Computed values

[a mean-field microkinetic model on rev-vdW-DF2 (worse than guessing on published processes)] Ru deposition on an Ru(0001) substrate by thermal ALD with sequential exposures to Ru(2,3-dimethyl-1,3-butadiene)(CO)₃ and (CH₃)₂NNH₂, doses: 10 Pa for 2 s then 100 Pa for 10 s, with 5 s purges, dmbd: 2,3-dimethylbutadiene (remark: this model missed its lab check; the model has no sink for the precursor's carbon, so any that stays limits growth; self-limited growth, with solid C favoured): net number of Ru atoms deposited per unit area per cycle at 400 °C = 0.66 atoms/nm²